Simulation summary

1. CsLaTe2 (R3m, no. 160): SevenNet-0 (machine-learned potential) bulk modulus 19 GPa
2. Fr3Lu2S6Y (C2/m, no. 12): r2SCAN bulk modulus 46 GPa
3. Cd3S2Te3Zn2 (R3m, no. 160): PBEsol bulk modulus 49 GPa
4. KNaLiRhH6 (F-43m): LDA bulk modulus 41 GPa